| crystal | symmetry | case | theory | remark | result |
|---|---|---|---|---|---|
| intergranular nitrogen diffusion along the Σ3(112)[1-10] symmetrical tilt boundary in fcc rhodium | - | - | RPBE | the same calculation in r2SCAN missed its lab check | Em(N_i) along [1-10] 0.39 eV; Em(N_i) along [11-1] 1.24 eV |
| germanium dangling bond back-bonded to three O atoms with an F atom added, near the interface of GeO2 on germanium(111) | - | 5.9 Å into the amorphous GeO2 from interface 2 | r2SCAN | one site in one model; the site was built around H, so may be tight; a lower structure may be missing; not checked against measurements | EB for F relative to F_i 5.9 Å into a-GeO2 (EF at Ge CBM, EB > 0 bound) 1.96 eV |
| amorphous HfO2 with 6.7 OH per nm² | - | N atom (bonded to 2 C and Mo; accepting an H bond from O) of intact adsorbed Mo(NMe2)4, coverage 0.84 per nm² | PBEsol ΔSCF on r²SCAN+rVV10 geometries | its lab check passed, but had no case like this; one small patch, and a learned potential made the glass; a lower magnetic state wasn't used; at best metastable, as a reacted form is lower | N 1s BE (vs. E_vac of the adsorbate-free surface, one-point calibration to experiment) 402.38 eV |
| Si0.5Ge0.5(100)-(2×1), with one H on each dimer atom, then modified (H replaced by Cl: 3.3 per nm²) | - | recoil ejection of SiCl from the surface, kick along the outward normal to the group SiCl as a whole, which has 3 Si-Ge bonds to the surface and whose Si lies 1.93 Å below the highest atom, 1.22 nm² cell at 0 K, one trajectory after a recoil of 8.046 eV | r²SCAN molecular dynamics | - | potential energy gain after 10.31 fs 0.84 eV; potential energy gain after 23.69 fs 2.75 eV; potential energy gain after 36.5 fs 4.21 eV; potential energy gain after 54.1 fs 5.13 eV; potential energy gain after 73.9 fs 5.37 eV; potential energy gain after 98.1 fs 5.84 eV |
| near-interface V_N–F defect in the SiO2/GaN(1-100) stack | - | 0.5 Å into the GaN from interface 1 | HSE06 | one site in one model; this method missed its lab check | isotropic HFCC (69Ga) of the atom with the largest spin population, charge state +1 1178.2 MHz |
| periclase (magnesium monoxide) | - | F_O-Na_Mg complex, charge 0, atom: F with 5 Mg at 2.09 to 2.22 Å and 1 Na at 2.22 Å, part of the defect | r²SCAN ΔSCF | such values missed their lab check, which had only other elements | F 1s core-level binding energy shift relative to substitutional F on the O site in charge state +1 -0.59 eV; F 1s BE shift due to initial-state effects, relative to the F-on-O defect at q = +1 -0.69 eV; final-state component of the F 1s CLS (vs. F_O with q = +1) 0.10 eV |
| clean Pt(111) single-crystal surface | - | ordered monolayer of the amine C6H7N (R-NH2 → RNH2*, R = phenyl), 4.28 molecules per nm², 2 per cell | r²SCAN+rVV10 on rev-vdW-DF2 geometries | not checked against measurements; not every molecule is bonded to the surface | average reaction energy per adsorbate (uncoated surface and gas as reference, negative = favourable) -1.34 eV |
| rutile tin(IV) oxide | - | Zn_Sn, charge 0, spin 1, about C2v symmetry, nucleus: Sn with 6 O at 2.01 to 2.08 Å, 4.71 Å from the atom with the most spin, mean of 2 alike | r²SCAN on HSE06 geometries | a lower, rearranged state exists; the isotropic part lacks core polarization | isotropic component of the tin-119 hyperfine tensor 11.0 MHz; anisotropic part (A∥ − a)/2 of the ¹¹⁹Sn hyperfine interaction 0.18 MHz |
| SiH2I2* → SiHI2* + H* on Si-terminated C54-TiSi2(111) with preadsorbed N(CH3)2 at 3.7 nm⁻² | - | 1.36 nm² cell | rev-vdW-DF2 | - | Si–H distance in the transition state, breaking bond 2.36 angstrom; ν‡ (magnitude of the imaginary frequency, fixed slab) 696 1/cm; q_Bader(ads) at the TS -0.91 e; ZPE difference between transition state and initial state -0.13 eV |
| α-cristobalite SiO2(101) with 4.9 single silanols per nm² | - | O atom (in Cl3HOV; bonded to H and V; donating an H bond to O) of the adsorbed product of the step O-H* + VOCl3 → O-VCl3(OH)*, coverage 0.61 per nm² | PBEsol ΔSCF on r²SCAN+rVV10 geometries | not checked against measurements; the product may have lower forms | chemical shift ΔEb of the oxygen 1s binding energy relative to oxygen bonded to vanadium in VOCl3 vapour -0.86 eV |
| single-layer HfS2 stacked on polar single-layer CuInP2Se6 | - | √3×√3 on 1×1 cells, rotated by 30°, the polar layer strained to fit, the polar layer's dipole away from HfS2, which lies on its side without the Cu | HSE06 on r²SCAN+rVV10 geometries | not checked against measurements | calculated band gap 1.31 eV |
| clean β-Ga2O3(010) surface | - | Zr atom (in Cl3Zr; bonded to 3 Cl, and to 3 O of the surface) of reacted ZrCl4 (split into Cl3Zr (on Ga and O) and Cl (on Ga)), coverage 0.73 per nm² | PBEsol ΔSCF on r²SCAN+rVV10 geometries | its lab check passed, but had no case like this; the surface is metastable, as it has a lower form; its calibration, in a metal, may not carry over; other products may be lower; less sure for a transition metal in a compound | Zr 3d5/2 BE (vs. E_vac of the adsorbate-free surface, one-point calibration to experiment) 187.11 eV |
| boron nitride | F-43m | C_N-Vac_N complex, charge 0, Cs symmetry | RPBE at r²SCAN's lattice | - | average distance between the defect C atom and 3 neighboring B atoms 1.539 angstrom |
| amorphous multicomponent oxide with In, Ga and Zn cations in a mole ratio of 3:1:1 | - | O atom (bonded to 1 In, 1 Ga and 2 Zn; 2.59 Å from the defect) at interstitial H (charge +1; as a hydroxyl; nearest metals Zn at 2.2 Å, In at 2.4 Å, In at 2.6 Å, Ga at 2.6 Å and In at 2.9 Å) | r2SCAN | such values missed their lab check; a learned potential made the glass | oxygen-17 quadrupolar coupling C_Q -1.77 MHz; quadrupolar asymmetry 0.39 |
| a-GaZnO (Ga:Zn = 1:5) | - | O atom (neighbours Ga at 1.80 Å (which has 4 O), Zn at 1.89 Å (4 O), Zn at 1.98 Å (4 O)), defect-free, quenched sample 3 | r2SCAN | not checked against measurements; a learned potential made the glass | initial-state O 1s core-level binding energy shift relative to the O average in the defect-free film -0.51 eV |
| hydrogen-terminated germanium (111) with one Ge-H bond per top-layer atom | - | etch step (*Ge)GeCl3 + HF(g) → *GeH + GeCl3F(g) (HF breaking the last Ge-Ge back bond), 1.25 nm² cell | HSE06-D3(BJ)//r²SCAN+rVV10 | r2SCAN+rVV10 missed its lab check on barriers | ΔE‡ relative to the adsorbed reactants 2.48 eV; ΔETS vs. isolated reactants 2.24 eV; reverse barrier from the adsorbed products 1.78 eV |
| w-Al0.67Sc0.33N(0001) capacitor (Pt(111) electrodes, shorted, V = 0) | - | 8 cation planes thick, ordered alloy with zigzag chains of the rarer cation, fcc Pt strained to fit the film, abrupt single-domain model, with W in place of the metal of the electrode's first plane at its top interface, polarized toward the top interface | LDA on r²SCAN+rVV10 geometries | the same calculation in HSE06 missed its lab check; an electrode reconstructed | electron barrier height for polarization directed away from the interface 1.47 eV; electron SBH at the interface on the head side of the polarization vector 1.20 eV; hole barrier Φh at the interface with negative bound polarization charge 1.24 eV; φBp at the interface where P points from the film into the electrode 1.51 eV |
| GaAs (110) surface, otherwise clean | - | reaction Cl* + H* → HCl(g) (recombinative desorption) at two bonded surface atoms (Ga-Cl and As-H), 1.35 nm² cell | transition-state theory on RPBE//r²SCAN+rVV10 | r2SCAN+rVV10 missed its lab check on barriers | log₁₀ of the first-order rate constant for barrier crossing at 400 °C, in s⁻¹ 4.1; log₁₀ of the first-order rate constant for barrier crossing at 550 °C, in s⁻¹ 5.7; log₁₀ of the first-order rate constant for barrier crossing at 700 °C, in s⁻¹ 6.9 |
| a-InGaO (In:Ga = 1:2) | - | O atom (neighbours Ga at 1.85 Å (which has 4 O), Ga at 1.89 Å (4 O), Ga at 2.05 Å (5 O); 2.8 Å from the defect) at an O vacancy (charge +2; the missing O was bonded to 1 In and 2 Ga; nearest metals In at 2.1 Å, Ga at 2.2 Å, Ga at 2.4 Å, Ga at 3.0 Å and Ga at 3.7 Å), 1 eV broadening, energy scale calibrated to ZnO's measured peak | r²SCAN with half a core hole | such values missed their lab check; a learned potential made the glass; includes a lasting rearrangement of the glass | O K-edge absorption onset at a cross section of 0.25 Mb 532.27 eV; normalized first moment of the O K-edge XAS spectrum over 528–548 eV 539.26 eV; O K-edge NEXAFS peak position (1st of 4) 535.0 eV; absorption peak position E_peak at the O K edge (peak 2 of 4) 539.5 eV; O K-edge XANES peak position (peak 3 of 4) 541.6 eV; position of the 4th of 4 absorption peaks at the O K edge 546.0 eV |
| diamond cubic elemental silicon | Fd-3m | As_Si-Se_Si complex, charge 0, spin 1/2, about C3v symmetry, nucleus: Se with 3 Si at 2.41 Å, part of the defect, 2.41 Å from the atom with the most spin | HSE06 | probably depends on the cell's size; the isotropic part lacks core polarization; in a test radical the isotropic part was over 25% off the all-electron value | Fermi contact hyperfine parameter a of ⁷⁷Se 985 MHz; axial part b of the ⁷⁷Se hyperfine interaction (A∥ = a_iso + 2b) 14.1 MHz |
| dissociation of adsorbed Ru(CH2CHCHCH2)(CO)3 to adsorbed Ru(CO)3 and CH2CHCHCH2 on the Ru(0001) surface with NH preadsorbed at a coverage of 7.5 nm⁻² | - | 1.59 nm² cell | harmonic transition-state theory on rev-vdW-DF2 | this method missed its lab check on clean surfaces' barriers; a ligand is bound by another atom than usual; the layer has a lower arrangement that the search missed; no saddle, and the path may rise further; may be too fast, as any rise to the separated fragments isn't counted | log10 kf(200 °C) in s⁻¹ 3.2; log10 kf(300 °C) in s⁻¹ 5.4; log10 kf(400 °C) in s⁻¹ 6.9 |
| Sc-doped orthorhombic Pbcn HfO2 with 6.25% of cation sites doped and charge-compensating O vacancies on 1.56% of O sites | - | clamped to the polar phase's (001) plane at 0% biaxial strain, in its own lowest orientation, one quasi-random Hf30Sc2O63 cell | r2SCAN | not checked against measurements | minimum pseudocubic lattice parameter 5.030 angstrom; middle pseudocubic lattice parameter 5.240 angstrom; longest pseudocubic lattice parameter 5.618 angstrom |
| a-InZnO (In:Zn = 1:5) | - | 11 non-hydroxyl O atoms (those within 4 Å of the defect) at interstitial H (charge +1; as a hydroxyl; nearest metals Zn at 2.2 Å, Zn at 2.4 Å, Zn at 2.6 Å, Zn at 2.7 Å and In at 2.8 Å) | r2SCAN | not checked against measurements; a learned potential made the glass; without the cell's charged background, about 0.2 eV higher per unit of positive charge | average defect-induced change in the initial-state O 1s binding energy of the same atoms 0.03 eV |
| parallel bilayer of CdI2-type PbCl2 sliding from AbC AbC to AbC BcA stacking | - | sites lettered from the bottom, anions in capitals | LDA | not checked against measurements | lattice constant (fixed at the monolayer value) 4.221 angstrom; ΔE_slide out of AbC BcA stacking 41.66 meV per unit cell; sliding barrier per area (out of AbC BcA stacking) 2.700 meV/Å²; sliding barrier out of AbC AbC stacking 16.78 meV per unit cell; peak interlayer shear stress (out of AbC BcA stacking) 542 MPa |
| 2H-aluminium nitride | - | S_N-Vac_N complex, charge -2, atom: S with 4 Al at 2.20 to 2.34 Å, part of the defect | r²SCAN ΔSCF | such values missed their lab check, which had only other elements | S 2p core-level binding energy shift relative to substitutional S on the N site in charge state +1 -1.79 eV; S 2p BE shift due to initial-state effects, relative to the S-on-N defect at q = +1 -1.54 eV; final-state component of the S 2p CLS (vs. S_N with q = +1) -0.25 eV |
| polar orthorhombic (Pca2_1) Hf0.5Zr0.5O2, La on 6.25% of cation sites, compensating O vacancies on 1.56% of O sites, uncompensated O vacancies on 1.56% of O sites | - | stress-free, one quasi-random Hf15Zr15La2O62 cell, uniform polarization reversal with the polar and spacer layers swapping roles | HSE06 on r²SCAN+rVV10 geometries | - | calculated band gap (at the transition state) 1.68 eV |
| loss of one H atom from adsorbed Ir(CH2CHCH2)(CO)3 to the Ir(211) surface, leaving Ir(CH2CCH2)(CO)3* and H*, at a CO precoverage of 7.7 per nm² | - | 1.82 nm² cell | harmonic transition-state theory on RPBE//rev-vdW-DF2 | may be too fast, as any rise to the separated fragments isn't counted | base-10 logarithm of the reaction probability per incident gas molecule at 300 °C, if not blocked by the layer -18.0 |
| uncovered (110) face of molybdenum | - | band of the up-and-down vibration of H bonded to three Mo (mixed with the in-plane vibration of H bonded to three Mo; one mode per cell) at the reacting site before the step Me* + H* → CH4 (earlier: CH4 dissociates at a bond to H), 1.1 nm² cell | r²SCAN+rVV10 | not checked against measurements | infrared intensity per cell for polarization perpendicular to the surface 0.4 km/mol |
| gaseous WOCl4(thf) | - | name: tetrachlorooxo(tetrahydrofuran)tungsten | binary-encounter-Bethe (BEB) theory on Hartree-Fock orbitals with an ωB97M-V threshold | not checked against measurements; its ionization threshold is unsure | total ionization cross section at an incident electron energy of 12 eV 0.180 Å²; total ionization cross section at an incident electron energy of 15 eV 2.20 Å²; total ionization cross section at an incident electron energy of 20 eV 8.03 Å²; total ionization cross section at an incident electron energy of 30 eV 17.0 Å²; total ionization cross section at an incident electron energy of 50 eV 25.1 Å²; total ionization cross section at an incident electron energy of 70 eV 27.1 Å² |
| N on O's site in amorphous In-Ga-Zn oxide (In:Ga:Zn = 2:2:1) | - | at an O site originally bonded to Ga at 1.85 Å, Ga at 1.86 Å, In at 2.25 Å | HSE06 (relaxed in HSE06) | a learned potential made the glass; not checked against measurements, and a related check on crystals missed; the RPA puts such levels lower in energy; one site in one model; includes a lasting rearrangement of the glass | charge-state transition level (1+/1-) under the CBM 0.59 eV |
| amorphous In-Ga-Zn oxide (In:Ga:Zn = 10:1:1) | - | In atom (bonded to 6 O; 3.86 Å from the defect) at interstitial H (charge -1; as H on metal; nearest metals In at 1.8 Å, In at 2.8 Å, Zn at 2.9 Å, Ga at 3.2 Å and In at 3.2 Å) | r2SCAN | such values missed their lab check, which had only other elements; a learned potential made the glass; usually not the lowest form at this charge; includes a lasting rearrangement of the glass; the sign means little, as η is near 1 | ¹¹⁵In quadrupole coupling C_Q (eQV_zz/h) -214 MHz; quadrupolar asymmetry 0.96 |
| hydroxylated wurtzite ZnO(0001) (5.6 bridging OH/nm²) | - | Ti atom (in C9H21O3Ti; bonded to 3 O, and to 2 O of the surface) of the adsorbed product of the step O-H* + Ti(OiPr)4 → O-Ti(OiPr)3* + iPrOH, coverage 0.92 per nm² | HSE06 ΔSCF on r²SCAN+rVV10 geometries | not checked against measurements; the slab has an unscreened polarization field; the product may have lower forms; less sure for a transition metal in a compound | core-level Ti 2p3/2 binding-energy shift (relative to Ti bonded to 4 O in gaseous Ti(OiPr)4) -2.77 eV |